formula  space group  system  functional  principal ¹⁷O hyperfine value (smallest in size) [MHz]  principal ¹⁷O hyperfine value (middle in size) [MHz]  principal ¹⁷O hyperfine value (largest in size) [MHz]  core-polarization part of the isotropic ¹⁷O hyperfine coupling [MHz]
monoclinic HfO2  P21/c  Ir on Hf's site, charge 0, spin 1/2, about C1 symmetry, nucleus: O with 1 Ir at 1.94 Å and 2 Hf at 2.06 to 2.16 Å, 1.94 Å from the atom with the most spin  hybrid DFT (HSE06)  4.70  8.30  -34.5  9.27